formula & case & theory & remark & result \\
\hline
Ti(NMe2)4 adsorbed on Si(111), with one CH3 on each top Si atom & non-dissociative adsorption, θ = 0.87 nm⁻² & rev-vdW-DF2//r2SCAN+rVV10 & not checked against measurements & adsorption energy (negative if bound) -0.49 eV \\
AlMe2(OiPr) adsorbed on bare Ni(111) & non-dissociative adsorption, θ = 1.20 nm⁻² & vdW-DF2 & the same calculation in r2SCAN+rVV10 missed its lab check; counts from the monomer, though the vapour can be largely dimers; at best metastable, as a reacted form is lower in r2SCAN+rVV10 & adsorption energy (negative if bound) -0.64 eV \\
GaEt3 adsorbed on hydroxylated wurtzite ZnO(10-10), with 3.0 terminal OH, 3.0 bridging OH and 3.0 H2O per nm² & coverage 0.75 per nm², intact & rev-vdW-DF2//r2SCAN+rVV10 & not checked against measurements & adsorption energy (negative if bound) -0.90 eV \\
atomic Br adsorbed on Ir(111), with a quarter layer of O in fcc hollows (2×2) & coverage of 0.98 × 10¹⁴ cm⁻² & vdW-DF2 & not checked against measurements & adsorption energy (negative if bound) -2.28 eV; adsorption energy (against half a free Br2 molecule) -1.23 eV \\
SiCl3N(C(CH3)(NCH3))(CH3) adsorbed on Ni-terminated δ-Ni2Si(100) (axes b < a < c) & - & rev-vdW-DF2 & this method missed its lab check; a lower, chelated state may have been missed; some starts fell apart, so it may be short-lived & adsorption energy (negative if bound) -1.45 eV; formation energy (against CH4(g), NH3(g), SiH4(g), HCl(g) and H2(g)) 0.01 eV \\
MeOH adsorbed on GaN(0001), with OH on three in four of the top Ga atoms and H2O on the rest & non-dissociative adsorption, θ = 0.95 nm⁻² & rev-vdW-DF2//r2SCAN+rVV10 & not checked against measurements; the slab has an unscreened polarization field; the surface is metastable, as it has a lower form & adsorption energy (negative if bound) -0.77 eV \\
N2 adsorbed on bare Cu2O(111) & coverage 0.81 per nm², intact & r2SCAN+rVV10 & distant slab atoms move, so it may depend on the cell's size; the surface is metastable, as it has a lower form & adsorption energy (negative if bound) -0.74 eV \\
F* on clean Re(0001) & coverage of 0.95 × 10¹⁴ cm⁻² & rev-vdW-DF2 & the same calculation in r2SCAN+rVV10 missed its lab check & adsorption energy (negative if bound) -4.46 eV; adsorption energy (against half a free F2 molecule) -3.28 eV \\
SiH2Cl2 adsorbed on fluorinated bixbyite In2O3(111) with 3.4 bridging F per nm² & non-dissociative adsorption, θ = 0.56 nm⁻² & ωB97M-V//r2SCAN+rVV10 & not checked against measurements; partly dissociated, with a bond stretched by over 18%; at best metastable, as a reacted form is lower in r2SCAN+rVV10; a bond of the surface opens & adsorption energy (negative if bound) -1.47 eV \\
C2H4 on 4H-SiC(0001) terminated by one H atom per surface Si atom & non-dissociative adsorption, θ = 1.02 nm⁻² & rev-vdW-DF2//r2SCAN+rVV10 & not checked against measurements & adsorption energy (negative if bound) -0.13 eV \\
AlBr2I/Al3Ta(110) (Al-terminated) & - & optB88-vdW//rev-vdW-DF2 & the same calculation in rev-vdW-DF2 missed its lab check & adsorption energy (negative if bound) -2.48 eV; formation energy (against Al(s), HBr(g), HI(g) and H2(g)) -5.63 eV \\
Cl* on Hf/N-terminated HfN(100) & - & r2SCAN+rVV10//rev-vdW-DF2 & the same calculation in rev-vdW-DF2 missed its lab check; the program warned about an electronic state & adsorption energy (negative if bound) -5.07 eV; formation energy (against HCl(g) and H2(g)) -2.81 eV \\